DFT results

ZrTaC2(101) surface [No. 129], 9.1 Å thick layer | HLE17 | theoretical VBM–CBM gap 0.00 eV
MgHgBeS3(11-20) surface [No. 156], 7.7 Å thick layer | HSE06@PBE | theoretical VBM–CBM gap 2.90 eV
Rb3TaSe2Po2(110) surface [No. 42], 21.2 Å thick layer | PBEsol | theoretical VBM–CBM gap 1.48 eV
Sc6IrAg5 [No. 65] | HISS | theoretical VBM–CBM gap 0.00 eV
ordered Hf0.5Zr0.5O2(110) surface [No. 141], 3.6 Å thick layer | N12 | theoretical VBM–CBM gap 3.56 eV
TaMoSi(010) surface [No. 46], 9.0 Å thick layer | HISS | theoretical VBM–CBM gap 0.00 eV
AlP3, (10-11) thin film, thickness ~10 Å, Ga replacing the outermost Al atoms | BEEF-vdW (remark: doubtful: the gap is so narrow that the bands may be crossed or inverted) | theoretical VBM–CBM gap 0.02 eV
ZrNbRuC(11-20) surface [No. 187], 7.8 Å thick layer | HSE06 | theoretical VBM–CBM gap 0.00 eV
Ru6Cu2IrCo6 [No. 8] | HSE06 (remark: not the ground state) | theoretical VBM–CBM gap 0.00 eV
Ti2Ta2N3 [No. 69] | HSE06 | theoretical VBM–CBM gap 0.00 eV
Ca2SiS4 (calcium thiosilicate) [No. 70] | HSE03 | theoretical VBM–CBM gap 3.51 eV
LaPdZnGe2(100) surface [No. 119], 6.3 Å thick layer | HSE06 | theoretical VBM–CBM gap 0.00 eV